At the SevenNet-0 (machine-learned potential) level, NbZrPb2O6 (space group R3m, rhombohedral) shows a volume of 14.6 Å³ per atom.